Relaxed structures from a DFT study of an O vacancy near the interface of amorphous Hf0.5Zr0.5O2 on amorphous SiO2

They can include metastable forms and reference structures, such as a clean host or a free molecule. Learned potentials proposed many of the starting structures, and made any amorphous part.

A reaction's end (H2Hf20O149Si35Zr20, charge +2), relaxed in r2SCAN:
226
Lattice="11 0 0 0 11 0 0 0 24.4819" pbc="T T T"
O 7.056 3.718 0.091
Hf 8.02 7.364 0.11
Si 8.01 2.398 0.191
Zr 3.281 10.747 0.253
O 0.767 8.676 0.475
O 1.201 3.304 0.568
Hf 4.316 7.579 0.93
O 7.043 1.279 0.951
O 9.316 2.821 1.102
Zr 10.625 4.675 1.158
O 6.23 7.994 1.229
O 1.576 0.256 1.322
Hf 10.789 10.287 1.255
O 9.052 8.749 1.368
O 8.696 5.903 1.519
Zr 7.276 10.096 1.466
O 3.987 0.861 1.898
O 9.09 0.166 2.005
O 3.364 9.228 1.958
Zr 2.251 2.132 2.063
O 0.646 5.933 2.343
O 4.234 3.34 2.495
O 3.425 6.682 2.522
Hf 5.7 1.932 2.69
O 0.247 1.649 3.016
O 7.397 3.017 2.999
O 0.229 9.106 2.969
O 5.845 10.785 2.953
Hf 9.276 1.928 3.099
Hf 7.876 4.994 3.184
O 9.814 4.174 3.252
Hf 1.676 7.661 3.289
O 7.544 9.11 3.29
Zr 9.351 8.254 3.384
O 1.739 3.612 3.459
O 5.938 5.472 3.648
Zr 3.725 10.46 3.552
Zr 3.929 5.004 3.658
O 2.588 1.045 3.968
O 8.193 0.617 4.37
Zr 0.372 5.031 4.394
O 8.333 6.644 4.354
O 10.933 7.142 4.485
O 2.748 8.762 4.609
O 5.402 1.683 4.655
O 2.192 6.009 4.7
Zr 6.71 10.096 4.855
Hf 1.136 2.032 4.968
O 10.003 2.371 5.214
O 9.23 9.107 5.316
O 4.702 10.191 5.303
O 3.929 3.893 5.412
O 7.604 4.404 5.457
O 6.153 8.18 5.517
O 0.316 0.199 5.636
Zr 6.522 6.204 5.685
O 4.464 6.318 5.656
O 1.29 3.87 5.911
Zr 9.239 0.379 6.07
O 10.173 5.327 6.109
Hf 4.154 8.367 6.21
Hf 4.485 2.178 6.324
Zr 9.81 7.353 6.28
O 2.459 1.606 6.63
Zr 9.03 3.649 6.607
Hf 2.787 5.179 6.634
O 7.292 10.665 6.748
O 8.026 6.77 7.119
O 8.421 1.826 7.22
O 0.496 8.09 7.168
Zr 0.924 10.151 7.189
O 2.837 9.646 7.46
O 3.232 6.978 7.624
O 4.825 0.606 7.717
O 5.946 2.86 7.653
O 9.891 10.351 7.771
O 3.446 3.678 8.012
O 5.117 8.704 8.04
O 10.964 3.049 8.1
O 1.261 5.515 8.096
O 5.822 5.722 8.178
Zr 6.827 0.932 8.276
Zr 1.763 2.333 8.442
O 8.795 4.264 8.565
O 0.998 0.477 8.716
Hf 1.634 7.442 8.816
H 4.093 1.459 8.87
Hf 7.803 6.053 9.012
Hf 4.087 10.168 9.067
Hf 5.165 4.002 9.256
Zr 10.805 4.67 9.315
O 9.804 6.54 9.321
Hf 4.883 7.258 9.453
O 3.401 1.348 9.576
O 8.402 1.161 9.73
O 0.436 8.968 9.687
O 6.108 10.444 9.687
O 3.168 8.401 9.785
Zr 10.153 10.792 9.766
O 6.904 7.57 9.903
O 3.912 5.58 10.133
O 5.852 2.262 10.236
O 6.89 4.618 10.264
O 1.432 3.572 10.369
O 1.117 6.3 10.58
Hf 7.99 2.928 10.684
O 9.066 9.301 10.735
O 9.845 3.711 10.987
Zr 10.417 7.706 11.022
O 10.901 0.946 11.127
Zr 7.065 9.347 11.119
H 3.927 3.567 11.161
O 3.891 10.594 11.345
O 5.087 8.317 11.354
Hf 4.257 1.633 11.571
Hf 2.494 5.105 11.571
Hf 0.293 2.635 11.97
O 8.958 6.66 12
Si 4.167 9.284 12.295
O 7.324 10.922 12.255
O 2.424 1.95 12.419
O 7.864 2.453 12.55
O 0.377 7.875 12.696
O 5.453 1.6 13.066
O 1.014 4.383 13.058
O 3.473 5.876 13.086
O 7.255 8.213 13.104
O 2.918 8.674 13.102
Si 7.034 1.206 13.184
Si 8.389 7.056 13.443
O 5.217 9.74 13.472
O 0.343 1.89 13.819
Si 1.879 1.445 13.924
O 2.054 10.873 14.021
O 9.65 4.183 14.339
O 7.702 5.862 14.274
Si 0.063 7.631 14.26
Si 6.144 8.671 14.265
O 9.457 7.807 14.412
Si 0.236 4.594 14.538
Si 4.308 6.028 14.471
O 5.328 7.31 14.489
Si 2.321 9.365 14.468
O 7.458 0.909 14.701
O 5.06 4.603 14.684
O 0.452 6.169 14.783
O 2.803 2.194 14.983
O 0.964 8.713 15.035
Si 8.4 4.752 15.243
O 7.012 9.39 15.418
O 3.415 9.308 15.648
O 7.215 3.793 15.824
O 3.445 6.28 15.832
O 0.708 3.87 15.891
Si 7.662 10.844 15.885
Si 5.598 3.905 16.06
O 4.943 2.448 16.369
O 9.215 10.89 16.358
Si 3.39 2.007 16.485
O 9.141 5.421 16.508
O 0.297 1.443 16.946
O 3.065 0.513 16.97
Si 3.358 9.946 17.14
O 6.845 0.288 17.193
Si 0.886 2.955 17.215
O 5.064 4.831 17.296
Si 4.175 6.202 17.294
O 2.49 2.933 17.464
O 5.267 7.372 17.545
Si 10.005 0.658 17.563
O 4.763 9.872 17.845
Si 8.905 5.716 18.075
O 2.36 9.073 18.055
O 7.568 6.538 18.249
O 9.145 1.812 18.345
Si 6.17 10.383 18.331
O 3.06 6.467 18.436
O 0.143 3.494 18.555
O 10.151 6.574 18.612
Si 6.415 7.524 18.681
O 7.006 9.034 18.661
O 10.366 10.573 18.71
O 8.692 4.344 18.89
Si 2.576 7.87 19.134
Si 9.68 3.111 19.169
O 5.971 0.265 19.647
O 1.186 7.608 19.844
Si 10.645 7.236 19.988
O 5.892 7.112 20.164
Si 9.885 10.207 20.217
O 3.623 8.358 20.288
O 9.85 8.601 20.363
O 8.418 10.78 20.572
Si 7.015 0.526 20.83
O 9.683 2.869 20.787
O 7.204 2.113 20.941
O 10.447 6.162 21.198
Si 4.712 7.553 21.183
O 10.93 10.903 21.251
Si 8.374 2.867 21.75
O 3.943 6.285 21.833
O 7.832 4.338 22.131
O 6.327 0 22.189
O 5.383 8.516 22.332
Si 0.44 0.335 22.706
O 1.01 1.87 22.712
Si 10.665 6.592 22.744
O 1.054 7.491 22.67
O 5.208 4.216 22.793
O 2.602 4.117 22.898
Si 3.888 5.143 22.992
O 1.736 10.276 23.048
Si 6.105 9.73 23.122
O 8.565 2.068 23.174
Si 6.696 4.632 23.256
O 9.436 7.465 23.265
Si 1.966 2.819 23.631
Si 1.605 8.659 23.602
O 6.768 6.172 23.654
O 10.786 5.364 23.814
O 10.435 0.027 23.909
O 7.483 9.33 23.892
O 3.185 8.599 23.989
O 3.071 1.815 24.287
O 3.936 5.907 24.417
O 5.25 10.242 24.434

A reaction's end (H2Hf20O149Si35Zr20, charge +2), relaxed in r2SCAN:
226
Lattice="11 0 0 0 11 0 0 0 24.4819" pbc="T T T"
Hf 7.953 7.349 0.082
Si 7.929 2.305 0.22
O 6.981 3.643 0.18
Zr 3.219 10.714 0.256
O 0.627 8.604 0.467
O 1.099 3.279 0.56
Hf 4.239 7.539 0.913
O 6.983 1.181 0.982
O 9.253 2.743 1.089
Zr 10.548 4.666 1.149
O 6.156 8.017 1.235
O 8.639 5.75 1.299
Hf 10.725 10.213 1.301
O 1.498 0.182 1.353
O 8.94 8.638 1.456
Zr 7.218 10.044 1.531
O 3.928 0.814 1.88
O 3.364 9.205 1.943
Zr 2.181 2.097 2.042
O 9.041 0.094 2.081
O 0.478 5.953 2.405
O 4.129 3.264 2.481
O 3.301 6.644 2.486
Hf 5.598 1.872 2.741
Hf 7.718 4.905 2.915
O 0.184 1.688 3
O 7.316 2.911 2.965
O 0.16 9.028 3.02
O 5.774 10.763 3.004
Hf 9.221 1.892 3.109
O 9.678 4.163 3.226
Hf 1.615 7.593 3.349
O 1.695 3.641 3.418
O 5.785 5.434 3.426
O 7.515 9.173 3.41
Zr 9.29 8.25 3.538
Zr 3.763 4.931 3.618
Zr 3.653 10.416 3.562
O 2.517 1.03 3.911
O 8.163 6.562 4.043
Zr 0.232 5.012 4.43
O 8.182 0.617 4.476
O 2.733 8.715 4.601
O 5.323 1.648 4.731
O 2.103 5.98 4.674
O 10.84 7.106 4.674
Hf 1.082 2.06 4.94
Zr 6.647 10.157 4.947
O 9.907 2.428 5.226
O 7.326 4.34 5.238
O 4.62 10.165 5.335
O 3.807 3.857 5.407
Zr 6.489 6.245 5.391
O 0.211 0.21 5.485
O 6.128 8.218 5.524
O 9.142 8.99 5.519
O 4.432 6.294 5.63
O 1.192 3.878 5.88
Zr 9.234 0.378 6.166
O 9.983 5.216 6.157
Hf 4.169 8.317 6.235
Hf 4.332 2.153 6.388
Zr 8.706 3.67 6.397
O 2.35 1.416 6.512
Zr 9.892 7.349 6.535
Hf 2.732 5.141 6.661
O 7.372 10.6 6.856
O 7.872 6.564 6.976
Zr 1.261 10.679 7.11
O 8.316 1.871 7.232
O 0.335 8.62 7.199
O 2.743 9.382 7.423
O 0.965 6.035 7.548
O 4.751 0.549 7.676
O 5.796 2.856 7.677
O 3.299 6.857 7.774
O 10.415 0.03 7.961
O 3.262 3.773 8.124
O 5.023 8.747 8.086
Zr 6.713 0.986 8.269
O 0.494 3.154 8.386
O 5.656 5.686 8.428
O 8.823 4.221 8.471
Hf 1.615 7.784 8.551
Zr 10.827 4.889 8.865
O 9.659 6.828 8.945
O 2.055 0.317 8.977
Hf 7.626 6.061 8.953
Hf 3.948 10.281 9.069
Zr 1.989 2.327 9.425
Hf 5.06 3.883 9.475
Hf 4.723 7.251 9.474
O 8.627 1.086 9.666
O 6.019 10.57 9.709
O 6.862 7.694 9.759
O 3.074 8.486 9.837
O 0.402 9.067 9.86
Zr 10.292 10.929 9.922
O 3.921 2.08 9.969
O 6.418 2.217 10.071
O 0.973 6.34 10.1
Hf 8.337 3.061 10.278
O 7.006 4.587 10.256
O 3.789 5.6 10.453
O 0.335 1.478 10.695
O 10.016 4.149 10.743
Zr 10.355 7.62 10.793
O 9.085 9.391 10.823
O 1.665 3.713 11.046
Zr 7.052 9.371 10.958
O 5.104 8.403 11.311
H 4.968 3.512 11.421
O 3.975 10.745 11.366
Hf 5.179 1.54 11.551
O 8.742 6.607 11.593
Hf 2.187 5.567 11.731
O 7.077 0.195 12.026
Hf 10.976 2.931 12.132
Si 4.205 9.389 12.237
O 8.864 2.247 12.25
O 0.633 7.03 12.453
O 3.488 2.11 12.905
O 7.194 8.187 12.924
O 2.931 8.69 12.936
Si 7.638 1.385 13.019
O 6.314 2.296 13.065
Si 8.312 6.979 13.087
H 3.86 2.895 13.347
O 3.293 5.968 13.341
O 0.773 1.67 13.415
O 0.827 4.363 13.398
O 5.217 9.754 13.502
O 9.555 7.761 13.783
Si 2.264 1.479 13.902
O 7.739 5.815 14.036
Si 0.131 7.45 13.967
O 2.525 10.922 13.993
Si 6.197 8.653 14.186
Si 2.321 9.369 14.293
O 8.094 0.77 14.434
O 0.812 8.834 14.419
O 5.375 7.315 14.536
Si 4.266 6.087 14.613
O 9.608 4.176 14.706
O 4.942 4.606 14.773
Si 0.176 4.663 14.881
O 0.34 6.272 15.04
O 2.611 2.271 15.236
O 7.243 9.345 15.21
Si 8.26 4.895 15.288
O 3.103 9.093 15.656
Si 7.96 10.759 15.693
O 7.143 3.854 15.828
O 3.534 6.35 16.045
Si 5.537 3.874 16.111
O 0.688 3.969 16.231
O 4.926 2.389 16.375
O 9.438 10.715 16.359
O 8.694 5.859 16.507
Si 3.384 1.953 16.63
O 7.029 0.264 16.909
O 3.146 0.413 16.987
O 0.372 1.407 17
Si 3.438 9.836 17.055
O 5.007 9.733 17.281
Si 0.938 2.89 17.429
O 5.035 4.714 17.413
Si 4.291 6.165 17.476
Si 10.111 0.555 17.589
O 2.54 2.829 17.698
O 5.515 7.197 17.666
Si 6.298 10.326 18.004
Si 8.877 5.737 18.116
O 2.63 9.087 18.215
O 9.163 1.668 18.321
O 7.143 9.022 18.488
O 8.753 4.2 18.564
O 10.256 6.441 18.551
O 3.244 6.492 18.661
O 0.184 3.294 18.801
O 10.48 10.498 18.753
O 7.724 6.495 18.899
Si 6.548 7.554 18.856
Si 9.623 2.99 19.158
O 5.975 0.192 19.32
Si 2.648 7.882 19.297
O 1.171 7.619 19.786
Si 10.653 7.167 19.942
Si 9.848 10.118 20.203
O 5.881 7.418 20.315
O 9.799 8.507 20.291
O 8.361 10.708 20.426
Si 6.9 0.354 20.636
O 3.518 8.378 20.579
O 9.425 2.824 20.761
O 6.997 1.93 20.937
O 10.449 6.105 21.16
O 10.79 10.813 21.322
Si 4.661 7.533 21.361
Si 8.136 2.74 21.743
O 3.966 6.14 21.805
O 6.165 10.642 21.879
O 7.6 4.209 22.138
O 0.965 7.507 22.63
O 0.869 1.831 22.717
Si 10.608 6.558 22.713
O 5.285 8.307 22.659
Si 0.315 0.291 22.759
O 2.479 4.061 22.866
O 5.074 4.088 22.951
Si 3.777 5.06 23.015
Si 6.042 9.668 23.134
O 1.626 10.256 23.082
O 8.382 1.966 23.169
O 9.33 7.396 23.193
Si 6.568 4.543 23.349
Si 1.838 2.78 23.625
Si 1.497 8.64 23.615
O 6.665 6.084 23.735
O 10.779 5.36 23.801
O 7.439 9.354 23.909
O 3.068 8.582 24.023
O 10.325 10.997 23.975
O 2.943 1.78 24.29
O 5.18 10.335 24.346
O 3.771 5.882 24.403

A reaction's end (H2Hf20O149Si35Zr20, charge +2), relaxed in r2SCAN:
226
Lattice="11 0 0 0 11 0 0 0 24.4819" pbc="T T T"
O 6.969 3.721 0.035
Si 7.928 2.406 0.125
Hf 7.961 7.373 0.057
Zr 3.212 10.783 0.196
O 0.632 8.706 0.397
O 1.115 3.294 0.53
O 6.978 1.293 0.913
Hf 4.255 7.616 0.893
O 9.249 2.828 1.01
Zr 10.571 4.704 1.11
O 6.176 8.01 1.181
Hf 10.73 10.326 1.209
O 1.527 0.276 1.254
O 8.997 8.762 1.32
Zr 7.234 10.112 1.436
O 8.645 5.921 1.456
O 3.945 0.882 1.831
O 9.032 0.19 1.967
Zr 2.212 2.153 2.008
O 3.275 9.233 1.957
O 0.627 5.947 2.281
O 4.209 3.372 2.443
O 3.417 6.725 2.513
Hf 5.667 1.959 2.617
O 0.21 1.69 2.938
O 7.356 3.055 2.946
O 0.208 9.145 2.904
O 5.806 10.797 2.906
Hf 9.241 1.971 3.032
Hf 7.84 5.039 3.147
O 9.782 4.199 3.174
Hf 1.684 7.728 3.268
Zr 9.337 8.283 3.331
O 7.518 9.136 3.26
O 1.72 3.625 3.421
Zr 3.701 10.487 3.515
Zr 3.935 5.036 3.629
O 5.919 5.519 3.628
O 2.55 1.063 3.881
O 8.173 0.672 4.332
Zr 0.374 5.06 4.312
O 8.341 6.676 4.298
O 10.951 7.184 4.411
O 5.391 1.676 4.585
O 2.677 8.828 4.632
O 2.188 6.023 4.676
Zr 6.697 10.136 4.809
Hf 1.129 2.083 4.903
O 9.997 2.437 5.154
O 9.255 9.143 5.255
O 4.688 10.195 5.258
O 3.928 3.905 5.365
O 7.57 4.443 5.409
O 0.286 0.255 5.493
O 6.178 8.219 5.512
O 4.448 6.365 5.632
Zr 6.519 6.246 5.716
O 1.268 3.876 5.901
Zr 9.248 0.44 6.017
O 10.169 5.356 5.968
Zr 9.847 7.39 6.202
Hf 4.187 8.398 6.232
Hf 4.534 2.18 6.274
O 2.496 1.54 6.508
Zr 9.014 3.722 6.521
Hf 2.784 5.193 6.601
O 7.325 10.717 6.698
Zr 0.958 10.183 6.999
O 8.106 6.843 7.063
O 0.503 8.161 7.117
O 8.536 1.873 7.24
O 6.058 2.825 7.53
O 2.805 9.557 7.492
O 4.846 0.607 7.642
O 3.349 6.928 7.704
O 9.949 10.39 7.701
O 3.527 3.678 7.931
O 1.253 5.645 8.019
O 5.983 5.749 7.985
O 5.135 8.771 8.009
Zr 6.851 0.952 8.211
Zr 2.051 2.158 8.403
O 9.099 4.435 8.414
O 0.32 3.034 8.505
O 1.074 0.378 8.591
Hf 1.702 7.599 8.736
Hf 7.916 6.112 8.957
Hf 4.107 10.304 9.045
Hf 5.299 4.083 9.092
O 9.875 6.702 9.318
Zr 10.998 4.76 9.374
Hf 4.882 7.266 9.43
O 8.386 1.184 9.739
O 3.336 1.319 9.703
O 6.128 10.517 9.667
Zr 10.268 10.853 9.691
O 6.93 7.608 9.812
O 3.228 8.457 9.806
O 0.467 9.055 9.765
O 7.098 4.586 10.067
O 4.253 5.468 10.117
O 5.746 2.452 10.33
O 1.147 6.538 10.451
Hf 8.024 2.898 10.745
O 9.127 9.374 10.733
O 1.479 4.036 10.901
O 0.018 1.088 11.01
O 9.841 3.732 11.04
Zr 10.424 7.745 10.962
Zr 7.099 9.358 11.032
O 5.147 8.306 11.345
O 4.004 10.6 11.372
Hf 4.225 1.614 11.543
O 8.879 6.637 11.782
Hf 0.336 2.709 12.024
H 4.502 3.996 11.986
Hf 1.905 5.625 12.163
Si 4.204 9.254 12.266
O 7.284 10.821 12.324
O 2.461 2.034 12.489
O 7.815 2.387 12.594
H 4.584 3.712 12.681
O 0.507 7.043 12.757
O 2.821 8.689 12.905
O 7.19 8.102 13.025
O 5.407 1.474 13.09
Si 6.986 1.133 13.222
Si 8.315 6.927 13.246
O 3.382 6.01 13.394
O 0.866 4.417 13.466
O 5.139 9.606 13.565
O 0.351 1.861 13.843
Si 1.898 1.458 13.952
O 2.119 10.884 13.99
O 7.708 5.68 14.061
O 9.446 7.683 14.147
Si 0.019 7.4 14.298
Si 6.187 8.592 14.262
Si 2.244 9.335 14.305
O 7.44 0.884 14.743
Si 4.323 6.045 14.709
O 5.439 7.234 14.679
O 0.799 8.735 14.689
O 9.607 4.132 14.848
O 4.987 4.564 14.841
Si 0.169 4.556 14.976
O 2.771 2.163 15.084
O 0.331 6.157 15.256
O 7.148 9.321 15.329
Si 8.249 4.855 15.366
O 3.232 9.074 15.535
Si 7.753 10.766 15.847
O 7.155 3.823 15.956
O 3.535 6.286 16.108
O 0.776 3.808 16.243
Si 5.547 3.797 16.176
O 9.326 10.83 16.249
O 5.01 2.28 16.35
Si 3.466 1.834 16.511
O 8.63 5.921 16.527
O 3.227 0.302 16.885
O 0.423 1.267 17.009
Si 3.446 9.725 17
O 7.006 0.09 17.232
Si 1.028 2.732 17.435
Si 10.062 0.527 17.527
O 4.943 4.565 17.48
Si 4.264 6.043 17.546
O 4.955 9.53 17.457
O 2.632 2.668 17.619
O 5.543 6.999 17.767
O 2.494 8.972 18.05
Si 8.938 5.767 18.111
Si 6.207 10.134 18.238
O 9.206 1.682 18.298
O 8.986 4.211 18.463
O 10.275 6.571 18.513
O 3.183 6.422 18.684
O 7.059 8.852 18.742
O 10.315 10.408 18.667
O 0.331 3.153 18.83
O 7.773 6.354 19.019
Si 6.536 7.341 18.991
Si 9.742 2.973 19.129
Si 2.622 7.864 19.226
O 5.831 0.032 19.52
Si 10.658 7.223 19.945
O 1.186 7.666 19.851
Si 9.789 10.138 20.18
O 5.841 7.104 20.422
O 3.612 8.441 20.389
O 9.797 8.536 20.359
O 8.304 10.704 20.48
Si 6.864 0.399 20.704
O 9.476 2.861 20.724
O 7.027 1.994 20.809
O 10.448 6.125 21.131
O 10.794 10.909 21.204
Si 4.604 7.569 21.331
Si 8.15 2.798 21.649
O 3.752 6.314 21.877
O 7.599 4.27 22.006
O 6.178 10.898 22.075
O 5.256 8.455 22.535
Si 0.335 0.35 22.649
O 0.908 1.885 22.644
O 0.98 7.512 22.622
Si 10.606 6.587 22.681
O 5.059 4.239 22.804
O 2.462 4.142 22.876
Si 3.74 5.157 23.017
O 1.637 10.298 22.977
O 8.383 2.033 23.084
Si 6.03 9.734 23.146
Si 6.57 4.63 23.21
O 9.348 7.439 23.175
Si 1.854 2.821 23.582
O 6.709 6.164 23.609
Si 1.504 8.693 23.552
O 10.733 5.372 23.759
O 10.344 0.072 23.868
O 7.44 9.369 23.861
O 3.074 8.649 23.984
O 2.993 1.832 24.207
O 3.818 5.923 24.439
O 5.202 10.289 24.448

A reaction's end (H2Hf20O149Si35Zr20, charge +2), relaxed in HSE06:
226
Lattice="11 0 0 0 11 0 0 0 24.4819" pbc="T T T"
Hf 7.95 7.356 0.087
Si 7.923 2.305 0.224
O 6.969 3.635 0.182
Zr 3.224 10.713 0.275
O 0.638 8.61 0.472
O 1.092 3.277 0.569
Hf 4.243 7.539 0.927
O 6.99 1.175 0.986
O 9.242 2.752 1.094
Zr 10.545 4.665 1.143
O 6.155 8.032 1.236
O 8.647 5.747 1.302
Hf 10.732 10.212 1.298
O 1.5 0.182 1.359
O 8.931 8.643 1.46
Zr 7.232 10.047 1.542
O 3.931 0.815 1.896
O 3.401 9.228 1.942
Zr 2.179 2.088 2.048
O 9.046 0.093 2.073
O 0.486 5.928 2.4
O 4.12 3.269 2.492
O 3.299 6.646 2.496
Hf 5.589 1.875 2.754
Hf 7.722 4.893 2.909
O 0.178 1.686 3.006
O 7.316 2.9 2.974
O 0.148 9.011 3.012
O 5.795 10.77 3.015
Hf 9.216 1.885 3.106
O 9.681 4.156 3.219
O 1.692 3.625 3.419
O 5.784 5.425 3.426
Hf 1.607 7.585 3.36
O 7.527 9.173 3.408
Zr 9.288 8.238 3.537
Zr 3.768 4.93 3.621
Zr 3.669 10.422 3.565
O 2.499 1.009 3.897
O 8.15 6.56 4.018
Zr 0.243 5 4.401
O 8.195 0.597 4.48
O 10.848 7.093 4.65
O 2.742 8.722 4.582
O 5.279 1.655 4.73
O 2.106 5.97 4.676
Hf 1.076 2.048 4.931
Zr 6.667 10.136 4.946
O 9.887 2.424 5.235
O 7.33 4.349 5.235
O 4.647 10.142 5.316
O 3.797 3.865 5.402
Zr 6.496 6.249 5.363
O 0.192 0.22 5.502
O 6.144 8.211 5.537
O 9.136 8.923 5.507
O 4.447 6.295 5.617
O 1.177 3.871 5.867
O 9.982 5.221 6.088
Zr 9.227 0.437 6.178
Hf 4.173 8.308 6.223
Hf 4.309 2.164 6.402
Zr 8.713 3.701 6.387
O 2.343 1.393 6.493
Zr 9.903 7.327 6.512
Hf 2.709 5.126 6.654
O 7.394 10.622 6.841
O 7.882 6.526 6.962
Zr 1.252 10.672 7.105
O 8.301 1.908 7.233
O 0.33 8.606 7.188
O 2.734 9.376 7.408
O 0.939 6.021 7.562
O 4.756 0.546 7.669
O 5.791 2.842 7.681
O 3.281 6.846 7.757
O 10.418 0.028 7.956
O 3.272 3.739 8.096
O 5.01 8.729 8.08
Zr 6.706 0.981 8.258
O 0.527 3.182 8.406
O 5.645 5.68 8.442
O 8.856 4.23 8.459
Hf 1.608 7.778 8.541
Zr 10.835 4.891 8.912
Hf 7.625 6.051 8.936
O 2.064 0.321 8.952
O 9.654 6.813 8.969
Hf 3.948 10.264 9.049
Zr 1.984 2.316 9.435
Hf 5.065 3.869 9.461
Hf 4.713 7.239 9.474
O 8.622 1.065 9.645
O 6.029 10.55 9.68
O 6.855 7.675 9.761
O 3.069 8.481 9.822
O 0.389 9.068 9.851
Zr 10.279 10.917 9.906
O 3.907 2.099 9.986
O 6.417 2.197 10.054
O 0.961 6.346 10.112
O 7.02 4.562 10.221
Hf 8.341 3.037 10.255
O 3.769 5.6 10.455
O 0.326 1.46 10.673
O 10.003 4.124 10.746
Zr 10.349 7.629 10.789
O 9.075 9.386 10.801
Zr 7.045 9.362 10.934
O 1.646 3.712 11.045
O 5.104 8.413 11.3
H 5.001 3.515 11.415
O 3.986 10.745 11.354
Hf 5.183 1.542 11.547
O 8.769 6.617 11.623
Hf 2.177 5.566 11.737
O 7.067 0.179 12.007
Hf 10.975 2.911 12.125
O 8.869 2.212 12.23
Si 4.21 9.394 12.233
O 0.624 7.045 12.451
O 3.517 2.116 12.926
O 7.201 8.195 12.914
O 2.945 8.696 12.944
Si 7.642 1.358 13.001
O 6.331 2.281 13.05
Si 8.327 7.001 13.106
O 3.284 5.961 13.341
O 0.808 1.658 13.386
H 3.901 2.88 13.389
O 0.788 4.357 13.395
O 5.222 9.753 13.495
O 9.561 7.792 13.8
Si 2.286 1.476 13.902
Si 0.134 7.462 13.967
O 2.546 10.922 13.989
O 7.751 5.846 14.061
Si 6.199 8.649 14.172
Si 2.337 9.374 14.301
O 8.091 0.74 14.415
O 0.831 8.835 14.424
O 5.372 7.312 14.508
Si 4.265 6.089 14.605
O 9.59 4.185 14.732
O 4.933 4.608 14.776
Si 0.157 4.668 14.881
O 0.333 6.275 15.029
O 2.606 2.262 15.243
O 7.236 9.332 15.207
Si 8.253 4.918 15.311
O 3.104 9.115 15.673
Si 7.949 10.747 15.688
O 7.127 3.886 15.843
O 3.543 6.369 16.034
Si 5.523 3.888 16.119
O 0.685 3.974 16.223
O 4.913 2.404 16.381
O 9.42 10.727 16.367
O 8.694 5.87 16.53
Si 3.375 1.963 16.64
O 7.003 0.246 16.891
O 3.145 0.427 17.006
O 0.355 1.423 16.994
Si 3.42 9.851 17.079
O 4.98 9.732 17.338
Si 0.925 2.9 17.424
O 5.01 4.722 17.415
Si 4.291 6.18 17.468
Si 10.1 0.57 17.589
O 2.524 2.838 17.699
O 5.529 7.191 17.658
Si 6.29 10.328 18.014
Si 8.876 5.748 18.137
O 2.594 9.105 18.226
O 9.156 1.682 18.323
O 7.129 9.025 18.503
O 8.747 4.212 18.58
O 10.253 6.447 18.572
O 3.244 6.519 18.643
O 0.173 3.304 18.794
O 10.484 10.521 18.752
O 7.727 6.509 18.916
Si 6.543 7.554 18.859
Si 9.618 3 19.162
O 6.003 0.217 19.318
Si 2.641 7.893 19.297
O 1.178 7.603 19.798
Si 10.657 7.175 19.957
Si 9.869 10.135 20.206
O 5.864 7.402 20.308
O 9.822 8.527 20.293
O 8.386 10.724 20.43
Si 6.923 0.361 20.638
O 3.519 8.382 20.573
O 9.425 2.834 20.765
O 7.007 1.933 20.953
O 10.446 6.123 21.178
O 10.819 10.823 21.32
Si 4.654 7.535 21.359
Si 8.142 2.747 21.753
O 3.956 6.149 21.813
O 6.19 10.631 21.866
O 7.605 4.212 22.149
O 0.966 7.516 22.645
O 5.288 8.313 22.645
O 0.896 1.828 22.725
Si 10.609 6.572 22.73
Si 0.341 0.291 22.76
O 2.491 4.059 22.889
O 5.079 4.1 22.944
Si 3.782 5.066 23.022
Si 6.038 9.675 23.127
O 1.646 10.256 23.091
O 8.389 1.977 23.178
O 9.332 7.407 23.206
Si 6.569 4.544 23.355
Si 1.847 2.78 23.645
Si 1.508 8.645 23.624
O 10.778 5.374 23.814
O 6.672 6.078 23.752
O 7.421 9.361 23.925
O 3.072 8.584 24.044
O 10.348 10.992 23.968
O 2.939 1.783 24.329
O 5.157 10.364 24.303
O 3.786 5.886 24.407
